1. wurtzite AlAs, -1% biaxial strain in the (10-10) plane: DFT (PBEsol) lattice constant c 6.527 Å, density 3.734 g/cm³, mean distance to the nearest neighbour 2.448 Å, shortest distance from As to its first shell of neighbours 2.448 Å, longest distance from As to its first shell of neighbours 2.455 Å, strain normal to the (10-10) plane 0.699 % [measured: unstrained AlAs (F-43m): density 3.79 g/cm³ (298 K)]
2. AlBNAs in P$\bar{6}$m2, +1% uniaxial strain along [11-20]: PBE+D3(BJ) lattice constant c 6.477 Å, density 3.513 g/cm³, mean distance to the nearest neighbour 1.882 Å, shortest distance from B to its first shell of neighbours 1.883 Å, longest distance from B to its first shell of neighbours 1.889 Å, mean transverse strain -0.222 %
3. Sr2ZrRuO6 in I4/m, +0.5% uniaxial strain along [100]: DFT (PBE) lattice constant c 8.160 Å, density 5.793 g/cm³, mean distance to the nearest neighbour 2.137 Å, shortest distance from Zr to its first shell of neighbours 2.080 Å, longest distance from Zr to its first shell of neighbours 2.089 Å, mean transverse strain -0.144 %
4. InMo$_3$Te$_3$ in P6$_3$/m, -0.5% biaxial strain in the (11-20) plane: DFT (PBEsol) lattice constant c 4.540 Å, density 7.636 g/cm³, mean distance to the nearest neighbour 2.826 Å, shortest distance from Te to its first shell of neighbours 2.801 Å, longest distance from Te to its first shell of neighbours 2.848 Å, strain normal to the (11-20) plane 0.515 % [measured: unstrained InMo3Te3 (P63/m): c = 4.581 Å]
5. TlMo$_3$Te$_3$ in P6$_3$/m, -1% biaxial strain in the (10-10) plane: DFT (PBEsol) lattice constant c 4.517 Å, density 8.373 g/cm³, mean distance to the nearest neighbour 2.833 Å, shortest distance from Te to its first shell of neighbours 2.807 Å, longest distance from Te to its first shell of neighbours 2.841 Å, strain normal to the (10-10) plane 0.956 % [measured: unstrained TlMo3Te3 (P63/m): c = 4.591 Å]
6. Zn$_5$S$_4$Se in R3m, -0.5% uniaxial strain along [1-100]: DFT (PBEsol) lattice constant c 47.04 Å, density 4.477 g/cm³, mean distance to the nearest neighbour 2.330 Å, shortest distance from Zn to its first shell of neighbours 2.315 Å, longest distance from Zn to its first shell of neighbours 2.437 Å, mean transverse strain 0.197 %
7. ZnHgSTe in R3m, +1% uniaxial strain along [11-20]: DFT (PBE) lattice constant c 42.80 Å, density 6.280 g/cm³, mean distance to the nearest neighbour 2.567 Å, shortest distance from Te to its first shell of neighbours 2.666 Å, longest distance from Te to its first shell of neighbours 2.811 Å, mean transverse strain -0.349 %
8. Ti$_2$CN in P4/mmm, +1.6% uniaxial strain along [100]: DFT (PBEsol) lattice constant c 4.240 Å, density 5.226 g/cm³, mean distance to the nearest neighbour 2.120 Å, shortest distance from Ti to its first shell of neighbours 2.120 Å, longest distance from Ti to its first shell of neighbours 2.136 Å, mean transverse strain -0.323 %
9. TiCaO$_3$ in R3m: DFT (PBE) (remark: doubtful) lattice constant c 6.853 Å
10. r-BN in R3m: r2SCAN+rVV10 (remark: doubtful) lattice constant c 9.758 Å [measured: a = 2.504, c = 10 Å (r-BN, 298 K, X-ray structural analysis)]
11. Ru, -3% biaxial strain in the (10-10) plane: DFT (PBE) lattice constant c 4.166 Å, density 12.70 g/cm³, mean distance to the nearest neighbour 2.601 Å, shortest distance from Ru to its first shell of neighbours 2.601 Å, longest distance from Ru to its first shell of neighbours 2.743 Å, strain normal to the (10-10) plane 2.120 % [measured: unstrained Ru (P63/mmc): density 12.36 g/cm³ (298 K, X-ray); unstrained Ru (hexagonal, P63/mmc): a = 2.71, c = 4.28 Å]
12. AlGaO$_3$ in R32, -1.2% biaxial strain in the (11-20) plane: DFT (PBEsol) lattice constant c 26.21 Å, density 5.335 g/cm³, mean distance to the nearest neighbour 1.874 Å, shortest distance from Ga to its first shell of neighbours 1.886 Å, longest distance from Ga to its first shell of neighbours 2.082 Å, strain normal to the (11-20) plane 0.853 %
13. Zn$_3$CaO$_4$ in I$\bar{4}$2m, -0.5% uniaxial strain along [100]: DFT (r2SCAN) lattice constant c 9.158 Å, density 4.776 g/cm³, mean distance to the nearest neighbour 2.010 Å, shortest distance from Zn to its first shell of neighbours 1.974 Å, longest distance from Zn to its first shell of neighbours 1.992 Å
14. WC-type NbN in P-6m2, -1.2% biaxial strain in the (10-10) plane: DFT (PBE) lattice constant c 2.846 Å, density 8.262 g/cm³, mean distance to the nearest neighbour 2.216 Å, shortest distance from Nb to its first shell of neighbours 2.216 Å, longest distance from Nb to its first shell of neighbours 2.229 Å, strain normal to the (10-10) plane 0.720 % [measured: unstrained NbN (WC type, P-6m2): a = 2.95, c = 2.772 Å (N-deficient, NbN0.80-NbN0.90); unstrained NbN (fcc, Fm-3m): density 8.4 g/cm³ (298 K)]
15. NbTiSr$_2$O$_6$ in P4/mmm, +0.5% uniaxial strain along [100]: DFT (PBE) lattice constant c 7.998 Å, density 5.307 g/cm³, mean distance to the nearest neighbour 2.149 Å, shortest distance from Sr to its first shell of neighbours 2.743 Å, longest distance from Sr to its first shell of neighbours 2.926 Å, mean transverse strain -0.108 %
16. Ba2RuSnO6 in P4/mmm, -1% uniaxial strain along [100]: DFT (PBE) lattice constant c 4.100 Å, density 7.064 g/cm³, mean distance to the nearest neighbour 2.207 Å, shortest distance from O to its first shell of neighbours 2.028 Å, longest distance from O to its first shell of neighbours 2.087 Å, mean transverse strain 0.233 %